Simulation summary

According to r2SCAN on PBEsol geometries, randomly distributed substitutional S on Al sites in cubic aluminium (Al) [No. 225] (5.8 for every 100 atomic sites of the perfect crystal) (remark: many defects may have changed form on relaxing) has a density of states at the Fermi level of 0.37 states/(eV atom).

According to DFT (PBEsol), randomly placed interstitial O atoms in TiSi2 [Cmcm] (12.1 per 100 lattice sites, begun on the site that a later DFT search found) has a density of states at the Fermi level of 0.37 states/(eV atom).